DFT results

| compound | space group | case | functional | result |
|---|---|---|---|---|
| BiAs2InSe2Te4 | Pm, #6 | under biaxial strain of +3% in the (001) plane, other dimensions fixed | r²SCAN+rVV10 | mean nearest-neighbor separation 2.789 Å; shortest center-to-vertex distance in the Bi coordination polyhedron 2.982 Å; maximum distance from Bi to its first-shell neighbors 3.296 Å |
| Ba3Ge2Si2 | Immm, #71 | under biaxial strain of +2.25% in the (001) plane, other dimensions fixed | r2SCAN | mean nearest-neighbor separation 2.914 Å; shortest center-to-vertex distance in the Ge coordination polyhedron 2.530 Å; maximum distance from Ge to its first-shell neighbors 2.530 Å |